Simulation summary

## monoclinic HfO2 (space group P21/c), La on Hf's site, net spin 1 μB at charge 0 and 0 μB at charge -1
r2SCAN results
remark: the host also self-traps holes; such energies were too low in their lab check
vertical photoionization energy (hole release from charge 0): 1.35 eV

## wurtzite GaN (space group P63mc), interstitial Ru, net spin 1 μB at charge +1 and 0 μB at charge 0, in a metastable form at charge 0
DD-r²SCAN results
remark: one charge is never the lowest (negative U); such values missed their lab check
vertical photoionization energy (electron release from charge 0): 1.46 eV
vertical emission energy if radiative (hole capture at charge 0): 2.23 eV

## monoclinic ZrO2 (space group P21/c), Ge on Zr's site, net spin 1 μB at charge +1 and 0 μB at charge 0
HISS results
remark: the host also self-traps holes; such values missed their lab check
vertical photoionization energy (hole release from charge +1): 2.50 eV

## disilicon dinitride oxide (space group Cmc2_1), point defect v_Si, spin magnetic moments of 0 and 1 μB in charge states -2 and -3, respectively, metastable in charge state -3
r2SCAN results
remark: a lower electronic state was found; such energies were too low in their lab check
vertical photoionization energy (electron release from charge -3): 4.36 eV
vertical emission energy if radiative (hole capture at charge -3): 1.27 eV

## beta-Si3N4 (space group P63/m), P on N's site, on the N site with 3 Si neighbours at a mean 1.74 Å, net spin 0 μB at charge 0 and 1 μB at charge -1
HISS results
remark: one charge is never the lowest (negative U); such values missed their lab check
vertical photoionization energy (electron release from charge -1): 2.75 eV
vertical emission energy if radiative (hole capture at charge -1): 3.88 eV

## hexagonal La2O3 (space group P-3m1), interstitial H, net spin 0 μB at charge +1 and 1 μB at charge 0
HISS results
remark: one charge is never the lowest (negative U); such values missed their lab check
vertical photoionization energy (electron release from charge 0): 1.52 eV

## wurtzite aluminum nitride, point defect N_Al, spin magnetic moments of 2 and 1 μB in charge states -2 and -3, respectively, metastable in charge state -3
HSE06 results
remark: such energies were too low in their lab check
vertical photoionization energy (electron release from charge -3): 2.72 eV
vertical emission energy if radiative (hole capture at charge -3): 2.87 eV

## diamond cubic silicon (space group Fd-3m), Ga_Si–C_i, spin magnetic moments of 0 and 1 μB in charge states +1 and 0, respectively, metastable in charge state 0
r2SCAN results
remark: it has rearranged away from the named sites; such energies were too low in their lab check
vertical photoionization energy (electron release from charge 0): 0.61 eV
vertical emission energy if radiative (hole capture at charge 0): 0.16 eV

## IGZO (space group P2/m), point defect Pt_Ga, cation-ordered structure, total magnetic moment 1 μB for q = 0 and 0 μB for q = -1
HSE06 results
remark: such energies were too low in their lab check
vertical photoionization energy (electron release from charge -1): 1.82 eV
vertical emission energy if radiative (hole capture at charge -1): 1.20 eV

## monoclinic gallium(III) oxide, point defect As_O, O site with 3 Ga ligands, mean bond length 1.91 Å, net spin moment 0 μB when the charge is +1 and 1 μB when it is 0, metastable geometry at charge +1
DD-r²SCAN results
remark: a lower electronic state was found; one charge is never the lowest (negative U); such values missed their lab check
vertical photoionization energy (electron release from charge 0): 3.90 eV

## bixbyite In2O3 (space group Ia-3), interstitial O, net spin 1 μB at charge -1 and 0 μB at charge -2
r2SCAN results
remark: one charge is never the lowest (negative U); such energies were too low in their lab check
vertical photoionization energy (electron release from charge -2): 1.00 eV

## 4H-SiC (space group P63mc), S on Si's site, on the quasi-cubic site of Si, net spin 1 μB at charge -1 and 0 μB at charge -2
HSE06 results
remark: such energies were too low in their lab check
vertical photoionization energy (electron release from charge -2): 0.56 eV
vertical emission energy if radiative (hole capture at charge -2): 2.58 eV

## ordered Hf0.5Zr0.5O2 (space group Pc), point defect Cu_Hf, spin magnetic moments of 3 and 4 μB in charge states +2 and +1, respectively, metastable in charge state +1
HSE06 results
remark: the same atoms are lower as another defect; one charge is never the lowest (negative U); the host also self-traps holes; such energies were too low in their lab check
vertical photoionization energy (hole release from charge +2): 2.15 eV

## α-quartz silicon dioxide, point defect Fe_i, spin magnetic moments of 3 and 4 μB in charge states +1 and 0, respectively, metastable in charge state +1
HISS results
remark: such values missed their lab check
vertical photoionization energy (electron release from charge 0): 5.83 eV
vertical emission energy if radiative (hole capture at charge 0): 3.15 eV

## wurtzite zinc(II) oxide (space group P6_3mc), v_O–v_O, net magnetization 0 μB (q = +2), 1 μB (q = +1)
r2SCAN results
remark: one charge is never the lowest (negative U); such energies were too low in their lab check
vertical photoionization energy (electron release from charge +1): 1.22 eV